monoclinic Cr₂NbSe₈Ta (space group Pm, No. 6)
functional: PBE
magnetic moment: 0.45 μB per atom